First-principles data

- FeZn₆ [Fm-3m]: MACE-MPA-0 (machine-learned potential) (remark: without LO-TO splitting) highest optical phonon frequency at Γ 239 cm^-1
- Sn₂S₃Se [P-1], -2.4% biaxial strain in the (001) plane: r²SCAN+D3(BJ) a-axis length 6.324 Å, b 7.221 Å, length of lattice vector c 7.402 Å, ρ_calc 4.910 g/cc, avg. NN distance r_NN 2.569 Å, shortest center-to-vertex distance in the Se coordination polyhedron 2.660 Å
- Cd₄Ga₆O₁₂S [I-43m]: r²SCAN average volume per atom 16.2 Å³ per atom
- Ti₃VS₃Se₅ [P3m1], -1.5% uniaxial strain along [1-100]: HSE06+D3(BJ) net magnetization 0.09 μB per atom
- CdHg4S5 [I-4]: Stillinger-Weber (force field) K_0 67 GPa
- V₂MoO₈ [Cmm2]: DD-r²SCANH calculated minimum direct band gap 2.764 eV
- seifertite (silicon(IV) oxide): GGA-PBEsol θ_D from the mean sound velocity 1191 K; vs observed: SiO2 (amorphous): Debye temperature 495 K (from elastic constants, low-temperature limit)
- NbV2Ge [Ama2], on the lattice of NbV2Si: PET-MAD-S 1.6 (machine-learned potential) modulus of rigidity (Hill average) 77.21 GPa, polycrystalline Young's modulus (Hill) 201.6 GPa, ν_H 0.305, longitudinal sound velocity v_l (polycrystalline) 5.905 km/s, aggregate shear-wave velocity V_S 3.126 km/s, θ_D from the mean sound velocity 431.1 K